Calculated properties

hexagonal Cu-Bi compound CuBi (space group P63/mmc), antimony atom occupying a bismuth lattice site (Sb_{Bi}), 1 in 16 by DFT-PBEsol -> cell parameter a 4.337 Å, c 5.080 Å, ⟨d_NN⟩ (dopant site, 6-fold coordination) 2.734 Å, relative variation of the volume per atom -0.557 %
hexagonal ZnTiO3 by DFT-PBE -> cell volume per atom 10.6 Å3/atom